Simulation summary

r2SCAN-L gives tetragonal Y2TeSe (P4mm) an electronic DOS in a window of about ±0.4 eV centered on the Fermi energy of 0.516 states/eV per atom.
PBEsol gives the (10-10) surface of Li3PrSb2 (P-3m1) (7.9 Å film) a mean nearest-neighbour (NN) spacing of 2.771 Å, a geometric slab thickness excluding atomic radii of 7.011 Å and a shortest interatomic distance d_min of 2.647 Å.
MS0 predicts that a neutral O interstitial in L12 CrNi3 (Pm-3m) (32-atom cell) has an electronic DOS in a window of about ±0.4 eV centered on the Fermi energy of 0.915 states/eV per atom, a spin polarization near the Fermi level of 46.19 %, a total magnetization of the cell of 21.12 μ_B and a max. atomic spin moment ms of 2.801 μ_B.
PET-OMAD-S (machine-learned potential) predicts that the (110) face of tetragonal Nb5In (P4/mmm) (film thickness 7.2 Å) has a surface energy σ of 1.94 J m⁻².
OFR2 predicts that monoclinic Ir4In3Sn3 (P2/m) (remark: doubtful: it includes the strain energy of another functional's geometry) has a formation energy from the elements of -0.22 eV per atom.
MGGAC gives rhombohedral InAlO3 (R3c) a theoretical maximum bandgap in the neighbourhood of the Fermi energy of 3.465 eV and a theoretical energy gap between occupied and unoccupied states of 3.465 eV.
sX-LDA predicts that the (100) face of monoclinic TaIrO4 (C2/m) (film thickness 17.8 Å) has an EA of 5.62 eV.
r2SCAN+D4 predicts that the (110) face of tetragonal Sr5MgIn4 (P4/mmm) (film thickness 11.4 Å) (remark: doubtful) has an electronic DOS in a window of about ±0.2 eV centered on the Fermi energy of 0.621 states/eV per atom.
HSE06 gives orthorhombic Ge3Sn2Pb3 (Fmm2) (remark: doubtful: it includes the strain energy of another functional's geometry) a mixing energy relative to Ge3Sn5 and Ge3Pb5 in the Fmm2 structure of 18.92 meV/atom.
HISS+SOC predicts that the (100) face of tetragonal Hg2Zn3S4Se (I-4m2) (film thickness 3.9 Å) has an EA of 3.47 eV.
rev-vdW-DF2 gives the (101) face of tetragonal Cs2TeCl4Br2 (I4/mmm) (film thickness 12.2 Å) an ionization energy of 6.28 eV.
MS1 predicts that a germanium substitutional on carbon in orthorhombic LuB2C (Pbam) (1/8 substitution) has an electronic DOS in a window of about ±0.4 eV centered on the Fermi energy of 0.179 states/eV per atom.
optPBE-vdW predicts that tetragonal IrRh2Zn (I4/mmm) (remark: without LO-TO splitting) has a highest optical phonon frequency at Γ of 229 1/cm.
r2SCAN+rVV10 gives a chromium substitutional on yttrium in orthorhombic YNiO3 (1/8 substitution) a total magnetization of the cell of 11 μ_B and a max. atomic spin moment ms of 2.482 μ_B.
PBEsol gives In2BSb3 (I-4m2) an electronic DOS in a window of about ±0.4 eV centered on the Fermi energy of 0.177 states/eV per atom.
BEEF-vdW gives a (100)-oriented film of Ba2In3Bi2 (thickness t ≈ 12 Å (ordered-cell indices), As substitution at the outermost Bi sites) a work function φ of 3.43 eV.